First-principles data

PET-OMat-S (machine-learned potential) gives Al<sub>6</sub>AsP<sub>2</sub>Sb<sub>3</sub> in Cm a compression modulus of 58 GPa.